Relaxed structures from a DFT study of these cases:
- the reaction Zr* + NMe3(g) → Zr(NMe3)* at a top Zr atom (originally bonded to 6 F) on β-ZrF4(100)
- the reaction Zr(NMe3)* + 4 F* → Zr vacancy + ZrF4(NMe3)(g) at a top Zr atom (originally bonded to 6 F) on β-ZrF4(100)
- the reaction Zr* + 4 F* → Zr vacancy + ZrF4(g) at a top Zr atom (originally bonded to 6 F) on β-ZrF4(100)
- the reaction Zr* + 4 F* + NMe3(g) → Zr vacancy + ZrF4(NMe3)(g) at a top Zr atom (originally bonded to 6 F) on β-ZrF4(100)
- the etch reaction ZrF4(s) + NMe3(g) → ZrF4(NMe3)(g) of bulk ZrF4 (C2/c)
- a top Zr atom (originally bonded to 6 F) carrying 1 NMe3 on β-ZrF4(100)

They can include metastable forms and reference structures, such as a clean host or a free molecule. Learned potentials proposed many of the starting structures, and made any amorphous part.

A slab (C3F128H9NZr32), relaxed in r2SCAN+rVV10 with the first 54 atoms held:
173
Lattice="12.5928 0 0 3.1541 12.1914 0 0 0 32.5" pbc="T T F"
F 8.293 0.229 6.013
F 3.203 1.425 6
F 3.574 6.325 6.014
F 11.076 7.521 6
F 10.513 4.226 6.604
F 6.764 6.041 6.618
F 5.794 10.322 6.604
F 14.638 12.137 6.618
F 1.495 4.386 6.896
F 9.369 10.482 6.896
F 5.878 0.895 7.079
F 13.751 6.991 7.079
F 4.005 3.724 7.285
F 11.879 9.819 7.285
Zr 4.113 1.719 7.613
Zr 2.83 5.574 7.57
Zr 11.987 7.815 7.613
Zr 10.704 11.67 7.57
F 10.845 2.102 8.087
F 6.126 8.197 8.088
F 8.74 5.354 8.188
F 4.021 11.45 8.188
F 11.486 5.972 8.32
F 6.767 12.068 8.32
F 4.787 5.819 8.4
F 12.66 11.915 8.4
Zr 11.532 0.152 8.48
Zr 10.416 4.125 8.471
Zr 6.812 6.248 8.48
Zr 5.697 10.221 8.471
F 7.436 0.999 9.049
F 2.662 2.151 9
F 2.717 7.094 9.049
F 10.536 8.247 9.001
F 0.376 1.393 9.327
F 5.309 2.244 9.284
F 8.855 3.015 9.265
F 12.305 3.808 9.312
F 6.688 4.335 9.289
F 8.249 7.488 9.327
F 13.182 8.34 9.285
F 4.135 9.111 9.265
F 7.586 9.904 9.312
F 14.561 10.431 9.289
F 2.225 4.56 9.396
F 10.1 10.656 9.396
F 10.72 0.757 10.428
Zr 7.088 2.545 10.386
Zr 1.327 2.974 10.4
F 10.132 5.055 10.414
F 6.001 6.853 10.428
Zr 2.369 8.641 10.386
Zr 9.201 9.069 10.4
F 5.413 11.15 10.414
F 6.191 0.951 11.432
F 14.092 7.047 11.449
F 9.713 7.287 11.446
F 1.832 1.196 11.456
F 8.636 1.642 11.49
F 3.099 3.339 11.491
F 8.029 4.056 11.462
F 3.923 7.741 11.488
F 10.956 9.443 11.501
F 13.491 9.58 11.539
F 3.309 10.152 11.457
F 8.668 10.743 11.534
F 12.28 2.459 11.565
F 5.625 3.463 11.567
F 13.394 4.635 11.552
F 7.571 8.55 11.568
Zr 9.384 5.394 12.339
Zr 4.663 11.483 12.345
F 12.212 0.096 12.366
Zr 10.61 1.465 12.367
F 10.289 3.487 12.386
F 7.495 6.193 12.37
Zr 5.887 7.559 12.37
F 5.581 9.58 12.37
F 5.088 5.681 12.745
F 12.96 11.786 12.744
F 11.387 5.678 12.777
F 6.667 11.78 12.79
F 2.692 5.182 13.124
F 12.479 7.882 13.126
F 10.561 11.271 13.146
Zr 8.685 12.083 13.15
F 4.597 1.788 13.191
Zr 4.288 3.817 13.176
Zr 13.398 5.988 13.169
Zr 12.185 9.912 13.168
F 6.914 1.293 13.91
F 1.492 0.643 13.983
F 9.306 1.798 13.978
F 2.635 2.851 14.041
F 8.621 4.347 14.023
F 9.389 6.761 13.963
F 2.174 7.34 14.001
F 4.575 7.878 13.973
F 14.104 9.731 14.039
F 8.37 10.121 14.01
F 3.923 10.413 14.001
F 11.812 1.855 14.09
F 6.217 3.684 14.072
F 13.084 4.069 14.078
F 7.087 7.959 14.086
F 10.565 8.931 14.067
F 4.93 0.15 15.11
Zr 7.804 2.733 15.092
F 4.148 4.61 15.116
F 12.703 6.329 15.103
Zr 8.862 8.416 15.128
Zr 3.104 8.829 15.131
F 12.061 10.711 15.095
Zr 0.968 2.293 15.161
F 9.57 3.185 16.114
F 4.902 9.237 16.117
F 8.187 0.966 16.171
F 2.674 1.462 16.185
F 6.032 2.21 16.163
F 8.086 6.76 16.21
F 3.504 7.038 16.216
F 13.94 8.34 16.237
F 9.765 10.044 16.227
F 1.882 3.861 16.304
F 10.464 7.583 16.269
F 0.289 0.705 16.351
F 12.14 3.077 16.447
F 2.715 10.406 16.384
F 7.364 4.212 16.531
F 7.478 9.139 16.482
Zr 4.515 1.109 17.044
Zr 11.255 11.257 17.032
Zr 3.334 5.131 17.055
Zr 12.374 7.248 17.052
F 6.762 11.442 17.143
F 13.272 11.862 17.082
F 11.465 5.381 17.16
F 5.389 5.709 17.222
F 4.128 3.207 17.365
F 14.078 6.062 17.413
F 11.955 9.317 17.352
F 9.393 12.181 17.479
Zr 10.672 3.558 17.909
Zr 7.31 5.745 17.892
Zr 5.999 9.597 17.925
Zr 15.145 11.783 17.987
F 9.243 5.225 18.211
F 4.501 11.138 18.158
F 11.401 1.547 18.292
F 6.991 7.663 18.447
F 4.547 8.566 18.632
F 9.126 2.713 18.677
F 4.229 1.118 18.911
F 3.434 5.205 18.93
F 12.19 7.235 18.923
F 14.341 10.302 18.871
F 11.428 11.391 18.906
F 11.667 3.938 19.486
F 6.835 4.974 19.541
F 6.798 10.169 19.549
H 1.838 0.869 19.853
H 13.094 2.06 19.94
N 12.526 0.041 20.253
C 0.915 1.147 20.363
H 10.872 1.344 20.53
H 4.62 10.799 20.532
H 2.97 10.199 20.818
H 13.685 11.81 20.805
C 11.263 0.416 20.937
C 3.644 11.043 20.942
H 1.147 1.328 21.417
H 11.455 0.55 22.006
H 3.76 11.27 22.005

A slab (C3F128H9NZr32), relaxed in r2SCAN+rVV10 with the first 54 atoms held:
173
Lattice="12.5928 0 0 3.1541 12.1914 0 0 0 32.5" pbc="T T F"
F 8.293 0.229 6.013
F 3.203 1.425 6
F 3.574 6.325 6.014
F 11.076 7.521 6
F 10.513 4.226 6.604
F 6.764 6.041 6.618
F 5.794 10.322 6.604
F 14.638 12.137 6.618
F 1.495 4.386 6.896
F 9.369 10.482 6.896
F 5.878 0.895 7.079
F 13.751 6.991 7.079
F 4.005 3.724 7.285
F 11.879 9.819 7.285
Zr 4.113 1.719 7.613
Zr 2.83 5.574 7.57
Zr 11.987 7.815 7.613
Zr 10.704 11.67 7.57
F 10.845 2.102 8.087
F 6.126 8.197 8.088
F 8.74 5.354 8.188
F 4.021 11.45 8.188
F 11.486 5.972 8.32
F 6.767 12.068 8.32
F 4.787 5.819 8.4
F 12.66 11.915 8.4
Zr 11.532 0.152 8.48
Zr 10.416 4.125 8.471
Zr 6.812 6.248 8.48
Zr 5.697 10.221 8.471
F 7.436 0.999 9.049
F 2.662 2.151 9
F 2.717 7.094 9.049
F 10.536 8.247 9.001
F 0.376 1.393 9.327
F 5.309 2.244 9.284
F 8.855 3.015 9.265
F 12.305 3.808 9.312
F 6.688 4.335 9.289
F 8.249 7.488 9.327
F 13.182 8.34 9.285
F 4.135 9.111 9.265
F 7.586 9.904 9.312
F 14.561 10.431 9.289
F 2.225 4.56 9.396
F 10.1 10.656 9.396
F 10.72 0.757 10.428
Zr 7.088 2.545 10.386
Zr 1.327 2.974 10.4
F 10.132 5.055 10.414
F 6.001 6.853 10.428
Zr 2.369 8.641 10.386
Zr 9.201 9.069 10.4
F 5.413 11.15 10.414
F 9.706 7.284 11.433
F 3.299 10.163 11.445
F 6.227 0.954 11.459
F 1.832 1.191 11.451
F 8.644 1.644 11.486
F 3.094 3.321 11.486
F 5.624 3.481 11.55
F 8.023 4.061 11.462
F 13.372 4.644 11.535
F 14.101 7.052 11.466
F 3.922 7.75 11.497
F 7.561 8.557 11.549
F 10.949 9.434 11.521
F 13.472 9.573 11.532
F 12.284 2.46 11.564
F 8.687 10.737 11.564
Zr 9.377 5.395 12.344
Zr 4.666 11.487 12.339
F 12.218 0.106 12.378
Zr 10.609 1.466 12.374
F 10.287 3.487 12.375
F 7.488 6.199 12.382
Zr 5.893 7.564 12.364
F 5.568 9.582 12.368
F 5.088 5.69 12.739
F 11.38 5.664 12.78
F 6.677 11.771 12.79
F 12.976 11.773 12.768
F 4.617 1.788 13.143
F 2.682 5.152 13.076
F 12.478 7.865 13.136
Zr 4.307 3.818 13.164
Zr 13.387 5.965 13.16
Zr 12.172 9.903 13.177
F 10.579 11.276 13.17
Zr 8.695 12.093 13.18
F 9.387 6.8 13.936
F 1.518 0.644 13.979
F 6.907 1.258 14.029
F 9.3 1.802 13.971
F 8.637 4.351 14.03
F 4.571 7.878 13.986
F 7.081 8.035 14.049
F 14.106 9.661 13.988
F 3.884 10.409 13.974
F 11.827 1.891 14.085
F 2.685 2.823 14.065
F 6.219 3.65 14.085
F 13.114 4.05 14.071
F 2.181 7.251 14.053
F 10.581 8.946 14.129
F 8.389 10.167 14.08
F 4.848 0.225 15.119
F 4.141 4.66 15.068
F 12.643 6.284 15.095
Zr 3.075 8.798 15.085
F 12.125 10.715 15.142
Zr 1 2.294 15.161
Zr 7.849 2.759 15.163
Zr 8.835 8.407 15.174
F 9.658 3.145 16.11
F 7.971 6.744 16.066
F 4.838 9.418 16.072
F 0.184 0.627 16.194
F 8.324 0.924 16.222
F 13.922 8.306 16.21
F 2.635 1.399 16.252
F 6.105 2.236 16.256
F 1.936 3.848 16.27
F 3.578 7.137 16.295
F 10.423 7.523 16.285
F 9.763 10.026 16.274
F 15.135 10.443 16.255
F 12.207 3.033 16.526
F 7.465 4.253 16.52
F 7.435 9.119 16.544
Zr 3.402 5.152 17.034
Zr 12.353 7.185 17.044
Zr 4.544 1.156 17.059
F 5.426 5.565 17.144
Zr 11.25 11.223 17.057
F 6.953 11.381 17.218
F 11.452 5.352 17.309
F 14.106 6.038 17.303
F 11.955 9.261 17.333
F 6.282 0.024 17.423
F 4.112 3.195 17.36
F 13.326 11.635 17.522
Zr 7.379 5.902 17.945
Zr 5.871 9.763 17.864
Zr 15.381 11.671 17.87
Zr 10.709 3.412 17.975
F 6.009 7.772 18.154
F 4.767 11.831 18.167
F 9.163 4.788 18.283
F 3.776 9.717 18.339
F 11.86 1.371 18.426
F 9.376 2.17 18.574
F 8.498 7.307 18.611
F 4.345 1.114 18.929
F 3.44 5.28 18.91
F 12.449 7.285 18.926
F 11.209 11.173 18.952
F 6.694 5.154 19.538
F 11.593 3.799 19.604
H 13.148 9.969 19.596
F 6.339 10.027 19.672
H 14.728 9.154 19.788
H 9.793 0.177 20.003
N 14.755 11.261 20.085
C 14.075 9.938 20.164
C 10.674 0.097 20.633
H 4.041 10.431 20.63
H 11.179 1.058 20.679
H 0.756 0.001 20.836
C 3.384 11.242 20.931
H 13.83 9.722 21.208
H 13.528 11.985 21.639
H 3.094 11.101 21.976
